Computed values

Compound; Space group; Method; Calculated band gap Eg [eV]
AlN2Ti4; #63; r2SCAN meta-GGA; 0.0
H2KO2Rb; #87; HSE06 hybrid DFT; 6.0